Q: What does DFT (LDA) give for BInLi2S4 [No. 82]?
A: The calculated E_gap is 2.9 eV.

Task: estimate the DFT-HSE06 result for Ca2F2Na2SeTe [No. 99].
Answer: cell volume per atom 21 Å³/atom

Task: estimate the DFT-HSE06 result for Ce2N2S [No. 164].
Answer: mass density 6.516 g/cm3, average nearest-neighbor distance 2.398 Å, a-axis length 3.870 Å, c-axis length 6.686 Å and average distance from the S site to its 12 nearest neighbors 3.152 Å

Q: What does DFT-r2SCAN give for Ag2BiCl6K [No. 148]?
A: The static dielectric constant ε0 is 9.

Task: estimate the PET-OMat-S+D3(BJ) (machine-learned potential) result for Mg2O3Zn [No. 15].
Answer: cell volume per atom 10 Å³/atom

Q: What does HISS give for copper diselenite [No. 15] (remark: not the ground state)?
A: The magnetic moment is 0.1 Bohr magnetons per atom.

Q: What does DFT-r2SCAN give for AgSb2Ti6 [No. 189]?
A: The mass density is 6.415 g/cm3, the average nearest-neighbor distance is 2.715 Å, the a-axis length is 7.332 Å, the c-axis length is 3.550 Å and the average distance from the Ag site to its 6 nearest neighbors is 2.587 Å.

Q: What does DFT-HSE06 give for AuI2Rb3 [No. 139] (remark: without LO-TO splitting)?
A: The highest-frequency Γ mode without LO–TO splitting is 75 1/cm.